Computed values

1. aqueous [Ca(C6H4O2)(H2O)6], capped octahedral, singlet, ligand bound by 1 phenolic O; ligand, in any protonation state: catecholate: ωB97M-V/SMD//B3LYP-D4 with no outer waters Wiberg bond order from Ca to the ligand's phenolic O 0.07, min. Ca–O(aqua) Wiberg bond order (WBO) 0.04, largest Ca–water Wiberg bond order 0.06